Simulation summary

formula & space group & system & method & remark & result & measured \\
\hline
rock salt SnS & Fm$\bar{3}$m & - & r2SCAN meta-GGA & - & formation energy from the elements -0.4 eV atom⁻¹ & SnS (Pnma): formation enthalpy -100 kJ/mol (298 K) \\
Pt3Ga & P4/mbm & - & r2SCAN with the coupling to phonons & - & γ (r2SCAN) 7.21 mJ/(mol K²) & - \\
Cd$_6$In$_5$ & P4/mmm & - & r2SCAN meta-GGA & - & magnetic moment per atom 0.0 μB per atom & - \\
CaSiH$_6$ & F$\bar{4}$3m & - & r2SCAN+rVV10 & - & formation energy from the elements -0.2 eV atom⁻¹ & - \\
OsPS & P2$_1$/c & temperature: 300 & r2SCAN meta-GGA & - & mean free path above which phonons carry half of the heat at 300 K (Boltzmann transport, r²SCAN) 223.3 nm & - \\
ordered ZrNI$_{0.5}$Cl$_{0.5}$ & P2/m & - & HSE06 with spin-orbit coupling & - & theoretical band gap 1.9 eV & - \\
MgCu3Al4Sn & I-4m2 & - & r2SCAN, for the best-conducting or the mean polarisation & above a zero of ε1 at 1.89 eV that is too damped to count & ħω_p of the lowest plasmon (most conductive polarisation or polarisation average) 15.44 eV & - \\
AgFeSe$_2$ & Pna2$_1$ & - & r2SCAN+rVV10 & - & magnetic moment per atom 0.0 μB per atom & - \\